Relaxed structures from a DFT study of Ga on As's site next to O on As's site in GaAs (F-43m)

They can include metastable forms, forms that only their symmetry keeps from distorting, and reference structures, such as a clean host or a free molecule. Many lattices were held, and may come from another functional. Learned potentials proposed many of the starting structures, and made any amorphous part.

A supercell with the defect (30 As, 33 Ga and 1 O atoms, charge +1), relaxed in r2SCAN:
64
Lattice="0 0 -11.3358 11.3362 0 0 0 -11.3362 0" pbc="T T T"
Ga 11.271 -11.309 -11.327
Ga 2.842 -8.547 -11.267
Ga 11.276 -5.739 -11.306
Ga 8.46 -2.855 -11.322
Ga 5.655 -0.058 -11.325
As 9.782 -7.119 -9.961
As 7.073 -4.392 -10.013
As 4.232 -1.537 -9.989
As 1.393 -9.955 -9.895
As 7.025 -9.943 -9.902
As 4.311 -7.143 -9.923
As 1.399 -4.315 -9.934
As 9.907 -1.442 -9.922
Ga 5.686 -2.921 -8.566
Ga 8.501 -11.332 -8.52
Ga 5.64 -8.534 -8.454
Ga 11.281 -8.513 -8.524
Ga 2.89 -5.69 -8.536
Ga 8.478 -5.659 -8.492
Ga 0.018 -2.828 -8.519
Ga 2.825 -0.044 -8.509
As 9.902 -9.92 -7.073
As 1.449 -7.096 -7.109
As 7.067 -7.087 -7.065
As 4.268 -4.272 -7.084
As 9.942 -4.256 -7.119
As 1.441 -1.446 -7.074
As 7.056 -1.4 -7.13
As 4.24 -9.93 -7.041
Ga 8.546 -2.769 -5.755
Ga 0.035 -11.311 -5.69
Ga 8.479 -8.493 -5.663
Ga 0.045 -5.645 -5.717
Ga 2.892 -2.829 -5.652
Ga 5.68 -11.295 -5.629
Ga 2.863 -8.452 -5.584
Ga 5.674 -5.662 -5.637
As 9.973 -7.106 -4.282
As 1.435 -4.242 -4.253
As 7.096 -4.151 -4.326
As 9.935 -1.379 -4.289
As 1.43 -9.898 -4.227
As 7.094 -9.84 -4.163
As 4.306 -1.406 -4.241
As 4.348 -6.993 -4.037
Ga 8.769 -5.375 -3.129
Ga 2.882 -11.316 -2.851
Ga 8.531 -11.314 -2.852
Ga 0.013 -2.79 -2.881
Ga 11.319 -8.525 -2.8
Ga 5.697 -2.794 -2.772
Ga 2.674 -5.651 -2.699
Ga 5.816 -8.417 -2.54
Ga 4.515 -4.432 -1.519
As 4.268 -9.925 -1.365
As 9.834 -9.857 -1.405
As 9.958 -4.223 -1.391
As 1.403 -1.373 -1.443
As 7.146 -1.375 -1.423
As 1.374 -7.159 -1.343
O 6.89 -7.485 -1.141
Ga 5.821 -6.032 -0.233
Ga 8.243 -8.46 -0.091
Ga 2.731 -2.933 -0.108

A supercell with the defect (30 As, 33 Ga and 1 O atoms, charge +1), relaxed in HSE06:
64
Lattice="0 0 -11.3358 11.3362 0 0 0 -11.3362 0" pbc="T T T"
Ga 11.262 -11.295 -11.329
Ga 2.832 -8.538 -11.275
Ga 8.46 -2.859 -11.315
Ga 2.628 -2.716 -11.278
Ga 5.666 -0.019 -11.323
As 9.797 -7.119 -9.972
As 7.081 -4.405 -10.011
As 1.397 -9.957 -9.899
As 7.039 -9.932 -9.892
As 4.318 -7.142 -9.935
As 1.409 -4.327 -9.938
As 4.269 -1.494 -9.944
As 9.913 -1.445 -9.925
Ga 5.646 -8.527 -8.451
Ga 11.291 -8.513 -8.531
Ga 2.909 -5.698 -8.53
Ga 8.489 -5.669 -8.496
Ga 5.698 -2.947 -8.547
Ga 0.017 -2.831 -8.512
Ga 2.83 -0.024 -8.485
Ga 8.507 -0.002 -8.519
As 9.903 -9.92 -7.081
As 1.451 -7.102 -7.117
As 7.071 -7.083 -7.064
As 4.268 -4.279 -7.07
As 9.936 -4.264 -7.118
As 1.442 -1.448 -7.073
As 7.056 -1.406 -7.129
As 4.244 -9.925 -7.039
Ga 0.028 -11.318 -5.693
Ga 8.478 -8.501 -5.668
Ga 0.044 -5.654 -5.724
Ga 8.531 -2.784 -5.748
Ga 5.681 -11.301 -5.631
Ga 2.876 -8.456 -5.588
Ga 5.666 -5.686 -5.626
Ga 2.877 -2.84 -5.644
As 9.966 -7.112 -4.29
As 1.423 -4.267 -4.266
As 7.058 -4.148 -4.304
As 9.928 -1.392 -4.292
As 1.415 -9.894 -4.244
As 7.096 -9.851 -4.165
As 4.294 -1.405 -4.242
As 4.327 -7.024 -4.055
Ga 8.768 -5.367 -3.148
Ga 2.886 -11.29 -2.87
Ga 8.532 -11.323 -2.855
Ga 0.008 -2.816 -2.898
Ga 11.315 -8.527 -2.801
Ga 2.688 -5.635 -2.683
Ga 5.687 -2.745 -2.734
Ga 5.818 -8.42 -2.555
Ga 4.567 -4.548 -1.621
As 1.376 -1.342 -1.483
As 4.265 -9.913 -1.37
As 9.829 -9.862 -1.416
As 1.367 -7.166 -1.363
As 9.95 -4.22 -1.397
As 7.15 -1.36 -1.398
O 6.902 -7.521 -1.135
Ga 5.867 -6.065 -0.234
Ga 8.258 -8.47 -0.095
Ga 11.282 -5.742 0.001

A supercell with the defect (30 As, 33 Ga and 1 O atoms, charge +1), relaxed in PBEsol:
64
Lattice="0 0 -11.3358 11.3362 0 0 0 -11.3362 0" pbc="T T T"
Ga 11.275 -11.313 -11.328
Ga 2.844 -8.549 -11.262
Ga 11.271 -5.737 -11.296
Ga 8.456 -2.856 -11.326
Ga 5.652 -0.063 -11.325
As 9.773 -7.121 -9.959
As 7.065 -4.395 -10.022
As 4.226 -1.54 -9.992
As 1.392 -9.955 -9.893
As 7.02 -9.945 -9.901
As 4.314 -7.139 -9.923
As 1.393 -4.311 -9.929
As 9.906 -1.443 -9.924
Ga 5.687 -2.919 -8.571
Ga 8.501 -11.333 -8.521
Ga 5.635 -8.535 -8.451
Ga 11.28 -8.509 -8.524
Ga 2.887 -5.687 -8.54
Ga 8.471 -5.655 -8.491
Ga 0.015 -2.827 -8.515
Ga 2.829 -0.046 -8.51
As 9.902 -9.919 -7.074
As 1.454 -7.098 -7.109
As 7.064 -7.086 -7.065
As 4.268 -4.27 -7.088
As 9.942 -4.259 -7.122
As 1.442 -1.444 -7.073
As 7.053 -1.399 -7.132
As 4.237 -9.929 -7.038
Ga 8.551 -2.769 -5.761
Ga 0.038 -11.307 -5.689
Ga 8.479 -8.493 -5.664
Ga 0.046 -5.648 -5.717
Ga 2.893 -2.829 -5.654
Ga 5.682 -11.293 -5.628
Ga 2.863 -8.451 -5.576
Ga 5.668 -5.663 -5.637
As 9.978 -7.109 -4.284
As 1.439 -4.241 -4.255
As 7.095 -4.143 -4.338
As 9.939 -1.378 -4.291
As 1.431 -9.898 -4.22
As 7.094 -9.84 -4.162
As 4.307 -1.405 -4.244
As 4.349 -6.99 -4.029
Ga 8.772 -5.368 -3.137
Ga 8.536 -11.314 -2.854
Ga 0.016 -2.788 -2.878
Ga 2.882 -11.322 -2.848
Ga 11.321 -8.523 -2.793
Ga 5.693 -2.803 -2.784
Ga 2.674 -5.651 -2.702
Ga 5.818 -8.416 -2.536
Ga 4.514 -4.416 -1.504
As 4.267 -9.925 -1.365
As 9.834 -9.856 -1.398
As 9.962 -4.219 -1.39
As 1.412 -1.378 -1.433
As 7.144 -1.375 -1.429
As 1.378 -7.154 -1.332
O 6.894 -7.477 -1.146
Ga 5.818 -6.038 -0.24
Ga 8.234 -8.459 -0.091
Ga 2.748 -2.969 -0.122

A supercell with the defect (30 As, 33 Ga and 1 O atoms, charge +1), relaxed in RPBE:
64
Lattice="0 0 -11.3358 11.3362 0 0 0 -11.3362 0" pbc="T T T"
Ga 11.279 -11.318 -11.328
Ga 2.856 -8.55 -11.257
Ga 11.267 -5.741 -11.287
Ga 8.458 -2.858 -11.318
Ga 5.652 -0.057 -11.326
As 7.06 -4.394 -10.021
As 4.221 -1.546 -10.005
As 1.399 -9.961 -9.894
As 7.024 -9.934 -9.908
As 4.329 -7.126 -9.935
As 9.775 -7.127 -9.948
As 1.395 -4.313 -9.931
As 9.91 -1.446 -9.92
Ga 5.682 -2.917 -8.574
Ga 8.503 -11.33 -8.526
Ga 5.638 -8.528 -8.451
Ga 11.289 -8.511 -8.523
Ga 2.891 -5.687 -8.544
Ga 8.467 -5.655 -8.486
Ga 0.02 -2.829 -8.511
Ga 2.837 -0.054 -8.514
As 9.905 -9.921 -7.075
As 1.457 -7.099 -7.108
As 7.06 -7.082 -7.056
As 4.265 -4.269 -7.088
As 9.942 -4.263 -7.116
As 1.447 -1.448 -7.07
As 7.051 -1.402 -7.136
As 4.234 -9.927 -7.043
Ga 8.539 -2.781 -5.754
Ga 0.04 -11.31 -5.691
Ga 8.481 -8.497 -5.666
Ga 0.039 -5.658 -5.708
Ga 5.683 -11.293 -5.637
Ga 2.872 -8.442 -5.573
Ga 5.657 -5.659 -5.629
Ga 2.891 -2.834 -5.647
As 9.966 -7.115 -4.271
As 7.081 -4.153 -4.314
As 9.934 -1.385 -4.297
As 1.432 -9.895 -4.227
As 7.092 -9.844 -4.171
As 1.434 -4.249 -4.25
As 4.304 -1.401 -4.246
As 4.33 -6.981 -4.025
Ga 8.712 -5.426 -3.078
Ga 2.884 -11.313 -2.851
Ga 8.539 -11.314 -2.86
Ga -0.001 -2.801 -2.879
Ga 11.323 -8.527 -2.795
Ga 5.693 -2.778 -2.772
Ga 2.658 -5.646 -2.673
Ga 5.825 -8.401 -2.568
Ga 4.51 -4.406 -1.508
As 4.279 -9.913 -1.374
As 9.842 -9.864 -1.399
As 9.95 -4.234 -1.382
As 1.403 -1.377 -1.447
As 7.154 -1.368 -1.421
As 1.372 -7.168 -1.317
O 6.961 -7.424 -1.207
Ga 5.837 -6.018 -0.257
Ga 8.259 -8.454 -0.101
Ga 2.737 -2.967 -0.139
